Computed values

## monoclinic InSb$_{2}$Se [C2/m]
optB86b-vdW results
density: 6.24 g/cm³
energy above competing phases: 61 meV/atom
states at Fermi level: 0.22 per eV per atom

## ZnAlPSe [R3m]
r2SCAN meta-GGA results
density: 3.91 g/cm³
energy above competing phases: 9 meV/atom
cohesive energy: 3.53 eV/atom